Computed values

## orthorhombic La₂ZnS₄ (lanthanum zinc sulfide) (Pnma, No. 62)
r2SCAN+rVV10 results
elastic tensor component C11: 67.5 GPa
elastic tensor component C12: 53.9 GPa
elastic tensor component C13: 45.3 GPa
elastic tensor component C22: 96.4 GPa
elastic tensor component C23: 52.2 GPa
elastic tensor component C33: 88.7 GPa